Simulation summary

## MoTc4Si3 (C2/m)
r2SCAN with the coupling to phonons results
Sommerfeld constant from r2SCAN with any spin-orbit coupling correction included: 34.35 mJ/(mol K²)

## lead diselenide (PbSe2) (Pa-3)
HSE06 results
calculated band gap Eg: 0.92 eV

## LiRuO2 (Fd-3m), double counting: following, bands: r2scan, kelvin: 600
r2SCAN+DMFT at 600 K, paramagnetic, with an assumed rate for phonons results
paramagnetic-state electrical resistivity at 600 K from dynamical mean-field theory: 226 μΩ cm

## LiFePtO4(101) surface (Imma)
r2SCAN results
ionization potential: 4.43 eV

## palladium sulfide (PdS) (P4_2/mmc)
r2SCAN+rVV10 results
bulk elastic modulus: 115 GPa

## ZnMn3O4 (I-42m)
r2SCAN+U results
calculated band gap Eg: 0.87 eV

## Bi4(O2)F10 (P-1)
HSE06 results
calculated band gap Eg: 4.51 eV

## Nd3MoCr2B12 (C2/m), (112) surface
r2SCAN results
surface energy per unit area: 2.47 J/m²